Simulation summary

r²SCAN+rVV10 predicts that Sc3Sb2Te in Immm, no. 71 (remark: 96% if the elements aren't told apart) has a share of the equilibrium shape on its main form of face of 62 %.

r²SCAN predicts that CoFeTi4S8 in P-1, no. 2 (remark: 43% if the elements aren't told apart) has a share of the equilibrium shape on its main form of face of 34 %.

r²SCAN+rVV10 gives Na3HoI6 in C2 a share of the equilibrium shape on its main form of face of 30 %.

r²SCAN gives ScTi2N3 in Immm, no. 71 (remark: 100% if the elements aren't told apart) a share of the equilibrium shape on its main form of face of 67 %.

r²SCAN predicts that Ti3WC4 in I4/mmm (remark: 100% if the elements aren't told apart) has a share of the equilibrium shape on its main form of face of 67 %.

r²SCAN gives MnCo5Al2 in I4/mmm (remark: 59% if the elements aren't told apart) a share of the equilibrium shape on its main form of face of 37 %.

r²SCAN+rVV10 gives Ta2V3Ru in R-3m (remark: 43% if the elements aren't told apart) a share of the equilibrium shape on its main form of face of 16 %.

r²SCAN gives Fe7Ni3 in C2/m, no. 12 (remark: 58% if the elements aren't told apart) a share of the equilibrium shape on its main form of face of 19.9 %.

GGA-PBEsol predicts that Sc4Sb3Se in Cmmm, no. 65 (remark: 100% if the elements aren't told apart) has a share of the equilibrium shape on its main form of face of 68 %.

r²SCAN+rVV10 predicts that Pr2BiTe in I4_1/amd, no. 141 (remark: 97% if the elements aren't told apart) has a share of the equilibrium shape on its main form of face of 64 %.

r²SCAN+rVV10 gives Nb5Mo in C2/m, no. 12 (remark: 67% if the elements aren't told apart) a share of the equilibrium shape on its main form of face of 24.6 %.

r²SCAN+rVV10 predicts that Na12Cd7In in Cm, no. 8 (remark: 68% if the elements aren't told apart) has a share of the equilibrium shape on its main form of face of 35 %.

r²SCAN gives Nd2FeCo17Si8 in Fmmm, no. 69 (remark: 49% if the elements aren't told apart) a share of the equilibrium shape on its main form of face of 25 %.

r²SCAN+rVV10 gives Y5InTe4 in I4/m, no. 87 (remark: 83% if the elements aren't told apart) a share of the equilibrium shape on its main form of face of 49 %.

r²SCAN gives Ta4CN in C2/m, no. 12 (remark: 84% if the elements aren't told apart) a share of the equilibrium shape on its main form of face of 56 %.

r²SCAN gives CoNi2 in Immm, no. 71 (remark: 63% if the elements aren't told apart) a share of the equilibrium shape on its main form of face of 33 %.